A (010) slab of Y2GeAs (about 11 Å thick (on the ordered crystal's own axes), with Lu for the outermost Y) was studied in DFT-PBEsol, where its mean distance to the nearest neighbour equals 2.815 Å, its height between the outermost atoms equals 8.496 Å and its distance from a replaced site to the nearest atom of the rest of the film equals 2.902 Å.

A (110)-oriented surface of orthorhombic SrCO3 (Ama2, #40) (8.0 Å film) was studied in DFT-r2SCAN, where its mean distance to the nearest neighbour equals 1.520 Å, its distance between the film's outermost nuclei equals 7.241 Å and its shortest distance between two atoms equals 1.261 Å.

Within DFT-HSE06, a (100)-oriented surface of monoclinic LiMgCl2Br (P2_1/m, #11) (12.5 Å film) is found to have a mean distance to the nearest neighbour of 2.492 Å, a distance between the film's outermost nuclei of 12.26 Å and a shortest distance between two atoms of 2.396 Å.

Within DFT-r2SCAN, a (101)-oriented surface of tetragonal Hf4NiSi (P4/mcc, #124) (4.0 Å film) is found to have a mean distance to the nearest neighbour of 2.604 Å, a distance between the film's outermost nuclei of 2.744 Å and a shortest distance between two atoms of 2.394 Å.

Within DFT-r2SCAN, a (10-10)-oriented surface of rhombohedral BaRh2Sb (R-3m, #166) (6.5 Å film) is found to have a mean distance to the nearest neighbour of 2.703 Å, a distance between the film's outermost nuclei of 5.309 Å and a shortest distance between two atoms of 2.515 Å.

The (11-20) surface of Sr2NiCu3Si2 (P3m1) (8.1 Å film) was studied in DFT-r2SCAN, where its mean distance to the nearest neighbour equals 2.486 Å, its distance between the film's outermost nuclei equals 7.075 Å and its shortest distance between two atoms equals 2.216 Å.

A (110)-oriented surface of tetragonal Ru4Pt3 (I4/mmm, #139) (7.6 Å film) was studied in DFT-r2SCAN, where its mean distance to the nearest neighbour equals 2.577 Å, its distance between the film's outermost nuclei equals 5.740 Å and its shortest distance between two atoms equals 2.494 Å.

Within DFT-r2SCAN, a (100)-oriented surface of tetragonal Y2Pd2In (P4/mbm, #127) (7.7 Å film) is found to have a mean distance to the nearest neighbour of 2.861 Å, a distance between the film's outermost nuclei of 6.088 Å and a shortest distance between two atoms of 2.798 Å.

Within DFT-PBEsol, a (100) slab of Zr2Ge (about 10 Å thick, with Sc for the outermost Zr) is found to have a mean distance to the nearest neighbour of 2.758 Å, a height between the outermost atoms of 8.524 Å and a distance from a replaced site to the nearest atom of the rest of the film of 2.769 Å.

Within DFT-r2SCAN, a (001)-oriented surface of monoclinic Sr5Sn2 (C2/c, #15) (8.4 Å film) is found to have a mean distance to the nearest neighbour of 3.324 Å, a distance between the film's outermost nuclei of 7.058 Å and a shortest distance between two atoms of 3.236 Å.

Within DFT-r2SCAN, a (11-20)-oriented surface of trigonal BaSbAs (P3m1, #156) (12.0 Å film) is found to have a mean distance to the nearest neighbour of 2.898 Å, a distance between the film's outermost nuclei of 10.00 Å and a shortest distance between two atoms of 2.606 Å.

The (110) surface of WPt2Ni2 (C2/m) (9.5 Å film) was studied in DFT-r2SCAN, where its mean distance to the nearest neighbour equals 2.513 Å, its distance between the film's outermost nuclei equals 8.432 Å and its shortest distance between two atoms equals 2.457 Å.